Calculations on Y2MgCu9 (R-3m) with r2SCAN meta-GGA yield a ρλ along the worst axis of 16.3 ×10⁻¹⁶ Ω m².
With r2SCAN meta-GGA, we obtain for Mn3FeRh12 (P4/mmm) a ρλ along the worst axis of 10.5 ×10⁻¹⁶ Ω m² and a charge-current spin polarization P_j of -4 %.